Simulation summary

Ca4PBiCl2 (P2/m, no. 10) was studied in DFT-HSE06, where its highest zone-centre vibration of the computed cell equals 264.8 cm⁻¹. Within DFT-HSE06, Ba2CuNiO4 (C2/m, no. 12) is found to have a shortest distance from Cu to its first shell of neighbours of 1.953 Å and a longest distance from Cu to its first shell of neighbours of 1.953 Å.